DFT results

AlZnAg2 (Pmm2, #25)
functional: r²SCAN
ρλ product along the least favorable axis: 11.5 ×10⁻¹⁶ Ω m²